Sn2AuPt in No. 164, In atom occupying a Sn lattice site, 1 out of 18; DFT (r2SCAN); mean density of states in a window of roughly ±0.4 eV centred on EF: 0.390 states/eV per atom